compound; symmetry; system; functional; remark; energy difference ΔE with respect to the Cmmm phase [meV atom⁻¹]
bismuth orthotantalate (BiTaO4); #141; -; MACE-MPA-0 (machine-learned potential); -; 22.51
MnFe3; #123; -; WC; doubtful: it includes the strain energy of another functional's geometry; 8.48
WAg; R-3m; -; EAM (force field); -; -19.37
tantalum(V) oxide (Ta2O5); #139; -; PBE; -; 107.2
niobia (Nb2O5); #55; -; PBE; -; 17.85
FeCoPt2; #123; -; MACE-MPA-0 (machine-learned potential); -; 7.52
chromium orthovanadate (CrVO4); #65; started as P2/m; rSCAN; doubtful: it includes the strain energy of another functional's geometry; 0.08
AuIn; #166; -; rSCAN; doubtful: it includes the strain energy of another functional's geometry; -45.86